DFT results

Formula & Symmetry & Functional & Remark & X-ray absorption cross section at the first maximum of the oxygen K edge from the Bethe–Salpeter equation [Mb] \\
\hline
rhombohedral gallium aluminum oxide (GaAl$_7$O$_{12}$) & R-3, No. 148 & the Bethe-Salpeter equation for an X-ray absorption spectrum (on r²SCAN's bands) & at one of O's 4 sites & 2.74 \\